Computed values

At the PBEsol+DMFT level, the (100) surface of LiSr2RuO6 in I4/m (8.2 Å film) shows a largest lasting moment of a d shell in the paramagnet of 1.338 μB and a largest instantaneous moment of a d shell of 2.026 μB. According to PBEsol+DMFT, the point defect Fe_{Ti} in Ti2Zr2Hf3N7 in C2/m, monoclinic (16.7% Fe) has a largest lasting moment of a d shell in the paramagnet of 2.683 μB and a largest instantaneous moment of a d shell of 2.823 μB. According to PBEsol+DMFT, the point defect Mo_{Ta} (site 1 of 2) in 6R-tantalum disulfide in R3m, rhombohedral (1 in 8) has a largest lasting moment of a d shell in the paramagnet of 0.608 μB and a largest instantaneous moment of a d shell of 1.865 μB. According to PBEsol+DMFT, PdTi6Sb in Pm-3, cubic has a largest lasting moment of a d shell in the paramagnet of 0.173 μB, a largest instantaneous moment of a d shell of 1.679 μB and a mass enhancement of the quasiparticles of 1.213. At the PBEsol+DMFT level, Pd4Pt4Fe in I4/mmm, tetragonal shows a largest lasting moment of a d shell in the paramagnet of 2.923 μB and a largest instantaneous moment of a d shell of 3.061 μB. At the PBEsol+DMFT level, TiTa3Co8 in P-4m2 shows a largest lasting moment of a d shell in the paramagnet of 0.292 μB and a largest instantaneous moment of a d shell of 1.621 μB. At the PBEsol+DMFT level, La2CoPtGe4 in Amm2 shows a largest lasting moment of a d shell in the paramagnet of 0.146 μB, a largest instantaneous moment of a d shell of 1.389 μB and a mass enhancement of the quasiparticles of 1.114. At the PBEsol+DMFT level, a neutral S-on-Pt antisite in VPtS4 in C2/m (36-atom cell) shows a largest lasting moment of a d shell in the paramagnet of 0.939 μB and a largest instantaneous moment of a d shell of 1.973 μB. According to PBEsol+DMFT, Ta6MnFeIr8 in Immm has a largest lasting moment of a d shell in the paramagnet of 1.765 μB and a largest instantaneous moment of a d shell of 2.561 μB. At the PBEsol+DMFT level, V substituting for Sr in Sr2SnO4 in Cmce (8.33% V) shows a largest lasting moment of a d shell in the paramagnet of 2.900 μB and a largest instantaneous moment of a d shell of 2.979 μB. According to PBEsol+DMFT, Al4Ru7CoTa4 in P-43m, cubic has a largest lasting moment of a d shell in the paramagnet of 0.506 μB, a largest instantaneous moment of a d shell of 1.460 μB and a mass enhancement of the quasiparticles of 1.601. At the PBEsol+DMFT level, VAg3Te4 in Pmn21, orthorhombic shows a largest lasting moment of a d shell in the paramagnet of 0.189 μB and a largest instantaneous moment of a d shell of 1.939 μB. According to PBEsol+DMFT, CrRb3F6 in Fm-3m, cubic has a largest lasting moment of a d shell in the paramagnet of 2.921 μB and a largest instantaneous moment of a d shell of 3.006 μB. According to PBEsol+DMFT, Al substituting for B in AlB2-type VB2 in P6/mmm (1 in 16) has a largest lasting moment of a d shell in the paramagnet of 0.149 μB and a largest instantaneous moment of a d shell of 1.776 μB. According to PBEsol+DMFT, LaCoAs2 in P4/nmm has a largest lasting moment of a d shell in the paramagnet of 0.393 μB, a largest instantaneous moment of a d shell of 1.466 μB and a mass enhancement of the quasiparticles of 1.506. At the PBEsol+DMFT level, the point defect Te_{Ta} in nickel tantalate (NiTa2O6) in P42/mnm, tetragonal (1 in 8) shows a largest lasting moment of a d shell in the paramagnet of 1.865 μB and a largest instantaneous moment of a d shell of 1.906 μB. According to PBEsol+DMFT, a (110) slab of PdCoAs6 in C2/m, monoclinic (8.9 Å film) has a largest lasting moment of a d shell in the paramagnet of 0.105 μB, a largest instantaneous moment of a d shell of 1.359 μB and a mass enhancement of the quasiparticles of 1.108. According to PBEsol+DMFT, CuCo3 in P4/mmm, tetragonal has a largest lasting moment of a d shell in the paramagnet of 0.809 μB and a largest instantaneous moment of a d shell of 1.609 μB. According to PBEsol+DMFT, a neutral N vacancy in Ti2BN in Cmcm (32-atom cell) has a largest lasting moment of a d shell in the paramagnet of 0.204 μB and a largest instantaneous moment of a d shell of 1.588 μB. At the PBEsol+DMFT level, RuMgO4 in P2/c, monoclinic shows a largest lasting moment of a d shell in the paramagnet of 0.667 μB, a largest instantaneous moment of a d shell of 1.817 μB and a mass enhancement of the quasiparticles of 1.523. According to PBEsol+DMFT, the neutral point defect V_{Y} (18-fold site) in Ga2Co3Y in P6/mmm, hexagonal (36-atom cell) has a largest lasting moment of a d shell in the paramagnet of 0.511 μB and a largest instantaneous moment of a d shell of 1.497 μB. At the PBEsol+DMFT level, PdF3 in P321 shows a largest lasting moment of a d shell in the paramagnet of 1.088 μB and a largest instantaneous moment of a d shell of 1.511 μB. At the PBEsol+DMFT level, Mn2LaGeSi in I4mm, tetragonal shows a largest lasting moment of a d shell in the paramagnet of 2.134 μB and a largest instantaneous moment of a d shell of 2.749 μB. At the PBEsol+DMFT level, a (001) slab of iron(II) niobate (FeNb2O6) in C2/m, monoclinic (11.9 Å film) shows a largest lasting moment of a d shell in the paramagnet of 3.858 μB and a largest instantaneous moment of a d shell of 3.881 μB.